First-principles data

Compound & Space group & System & Theory & Ionization energy [eV] & experiment \\
\hline
beta-HgS & F-43m & (110) surface, 18.7 Å film & PBE+D3 & 5.49 & HgS (phase not stated): ionisation energy 5.9 eV (photoelectric threshold) \\